Calculated properties

When a surface O atom (bonded to 3 Hf, and to Mo of the adsorbate; 1.4 Å below the adsorbate-free surface's top heavy atom) beside intact adsorbed MoF6 on (-111)-oriented monoclinic HfO₂ with a hydroxylated surface holding 2.3 terminal OH, 2.3 bridged OH and 2.3 H₂O per square nanometre (coverage 0.76 × 10¹⁴ cm⁻²) is calculated with r2SCAN+rVV10 (remark: a bond of the surface opens), the shortest O–Hf bond is 2.33 Å, the largest bond length d(O–Hf) is 2.41 Å and the d(O–Mo_ads) is 1.91 Å.